DFT results

Within LDA, ordered Zr₀.₅Ti₀.₅N [R-3m, #166] (+2% equibiaxial strain in (0001)) is found to have an atomic volume of 10.6 Å3/atom.